Formula	System	Theory	Remark	Number of free carriers per dopant atom in the host bands
Al-substituted GaAs (F-43m, Ga-site dopant fraction 6.25%, dopant concentration 1.4×10²¹ cm⁻³)	neutral dopants arranged periodically, fixed undoped r2SCAN cell, without spin-orbit interaction	r²SCAN	not checked against measurements	0.00